{"formula": "Si(100) 2×1 with both atoms of every dimer bearing one Cl", "case": "etch step (*Si)2(*SiCl)GeCl + Cl2(g) → (*Si)2GeCl2 + *SiCl2 (Cl2 breaking the Ge-Si dimer bond; Ge in place of the reacting Si atom), 1.18 nm^2 surface supercell", "xc": "HSE06-D3(BJ)//r²SCAN+rVV10", "remark": "not checked against measurements", "energy of adsorption before the reaction step (negative if bound) [eV]": -0.19, "reaction energy from the separated reactants to the product [eV]": -1.27, "reaction energy from the separated reactants to the product, at the best site found [eV]": -1.37}
{"formula": "α-cristobalite SiO2(101) with 4.9 single silanols per nm²", "case": "reaction O-InMe2* + H → O-InMe(CH2)* + H2 (hydrogen abstraction by a radical; following O-H* + InMe3 → O-InMe2* + CH4; the grafted In is bonded to one O and one OH of the surface), 1.63 nm² cell", "xc": "HSE06-D3(BJ)//r²SCAN+rVV10", "remark": "not checked against measurements; no other adsorption site was searched", "energy change on reactant adsorption (adsorbed minus separated) [eV]": 0.02}